First-principles data

Task: estimate the PW91 result for L10 PdZn [P4/mmm] (-1% uniaxial strain along [100]).
Answer: density of states within about 0.2 eV of the Fermi level 0.214 states/eV per atom, mean Fermi velocity 11.29 10⁵ m/s, energy relative to the unstrained cell 1.107 meV/atom and uniaxial stress, positive in tension -2.672 GPa

Task: estimate the DFT-r2SCAN result for trigonal ZrV$_2$N$_3$ [P$\bar{3}$m1, trigonal].
Answer: density of states within about 0.2 eV of the Fermi level 0.669 states/eV per atom